With DFT-HSE06, we obtain for a near-interface V_O–H defect in the Al2O3/GaN(0001) stack (2.7 Å into the amorphous Al2O3 from interface 1, the Ga face, (0001), of GaN against Al2O3) (remark: one site in one model; includes a wider rearrangement of the stack; a lower structure may be missing; the passivant doesn't stay bonded at the defect; its depth differs with its charge; not checked against measurements) a final-minus-initial energy of the passivation reaction, exchanging atoms with molecular H2, at EF = Ev + Eg/2 of GaN of 0.46 eV.

Calculations on aqueous H2O2 oxidation, with NH3 participating, of the Si–Ge bond in a cluster mimicking SiGe (SiH(GeH3)(OH)-GeH3) (3 further explicit waters, etchant at 1 mol/L, its parts already together, multistep oxidation) with ωB97M-V/SMD//B3LYP-D4 (remark: this method missed its lab check; ωB97M-V's barriers for Ge and SiGe are far above those from measured etch rates) yield a ΔG‡ at 25 °C (maximum rise in G from the reactants or any prior minimum) of 47.1 kJ mol⁻¹ and a log10 k (Eyring, per bond, k in s⁻¹, 25 °C, 1 M preassociated etchant) of 4.5.